Gd6FeSb2 (P-62m), (10-10) surface / r²SCAN / γ_surf: 0.92 J/m^2
Mg3In2Ge3 (Pnma), (100) surface / r²SCAN / γ_surf: 0.56 J/m^2
monoclinic GaK3Te3(021) surface (P21/c) / r2SCAN+rVV10 (remark: perhaps lowered by a distortion) / γ_surf: 0.29 J/m^2
hexagonal CaP2Sr(10-11) surface (P-62m) / r²SCAN / γ_surf: 0.86 J/m^2
monoclinic Mo7Nb3(31-1) surface (C2/m) / r2SCAN+rVV10 / γ_surf: 3.52 J/m^2
tetragonal SbY3(100) surface (P42/n) / r²SCAN / γ_surf: 1.00 J/m^2
triclinic Fe7O32P8Sc(102) surface (P1) / r2SCAN+U / γ_surf: 0.46 J/m^2
tetragonal N5Ti8(001) surface (P-4m2) / r²SCAN / γ_surf: 1.82 J/m^2
orthorhombic Cu5InLa(120) surface (Pnnm) / r²SCAN / γ_surf: 1.36 J/m^2
triclinic Ge15PtSe8Te8(-311) surface (P1) / r²SCAN (remark: may be polar) / γ_surf: 0.26 J/m^2
rhombohedral Mg3O6Ru(10-11) surface (R-3) / r²SCAN / γ_surf: 1.10 J/m^2
rhombohedral Al12MgO24Se2Sr7(21-31) surface (R3m) / r²SCAN (remark: perhaps lowered by a distortion) / γ_surf: 1.39 J/m^2
Cu2InAlTe4 (I-4), (100) surface / r²SCAN / γ_surf: 0.61 J/m^2
Fe12Rh (R-3), (02-21) surface / r²SCAN / γ_surf: 2.57 J/m^2
tetragonal CaSn4Te5(001) surface (I4/mmm) / r2SCAN+rVV10 / γ_surf: 0.35 J/m^2
rhombohedral C2Mn3(01-12) surface (R-3c) / r²SCAN / γ_surf: 1.75 J/m^2
Sr8Hf7VN16 (C2/m), (12-1) surface / GGA-PBEsol (remark: perhaps lowered by a distortion) / γ_surf: 0.72 J/m^2
tetragonal Ga3Zr(001) surface (I4/mmm) / r²SCAN / γ_surf: 1.61 J/m^2
hexagonal IrTiZn(10-12) surface (P63/mmc) / r²SCAN (remark: perhaps lowered by a distortion) / γ_surf: 1.67 J/m^2
orthorhombic B2C2Mg(112) surface (Cmce) / r²SCAN / γ_surf: 1.87 J/m^2
erbium titanate pyrochlore(110) surface / r²SCAN / γ_surf: 1.35 J/m^2
orthorhombic In11Nd5Ni6(100) surface (Cmmm), no spin / r²SCAN / γ_surf: 1.17 J/m^2
triclinic Cd8Hg3MnTe12(001) surface (P1) / r2SCAN+rVV10 (remark: may be polar) / γ_surf: 0.48 J/m^2
tetragonal CaPt4Si2(201) surface (P42/mnm) / r²SCAN / γ_surf: 1.37 J/m^2
orthorhombic Al5N3O3(021) surface (Pmm2) / r²SCAN (remark: may be polar) / γ_surf: 2.31 J/m^2
tetragonal As2Cu2Sr(116) surface (I4/mmm) / r2SCAN+rVV10 / γ_surf: 0.74 J/m^2
Pt4AlGe3 (Pm), (11-1) surface / r²SCAN / γ_surf: 1.36 J/m^2
triclinic Ag8Bi7Cl40InK8(101) surface (P-1) / r²SCAN / γ_surf: 0.17 J/m^2
triclinic Hg3Mg8OsS12(101) surface (P1) / r²SCAN (remark: perhaps lowered by a distortion) / γ_surf: 0.54 J/m^2
tetragonal Al8Fe4U(100) surface (I4/mmm) / r²SCAN / γ_surf: 1.67 J/m^2
D022 NbNi3(110) surface, no spin / r²SCAN / γ_surf: 2.76 J/m^2
monoclinic Bi3Se2Te2(201) surface (C2/m) / r2SCAN+rVV10 / γ_surf: 0.34 J/m^2